DFT results

Within RPBE, Al6As5P (space group P31m) is found to have a cell volume per atom of 23.7 Å³ per atom.
the β-gallium oxide(100) surface (film 6.0 angstroms in thickness) was studied in DFT (PBEsol), where its E_vac − E_VBM equals 7.10 eV.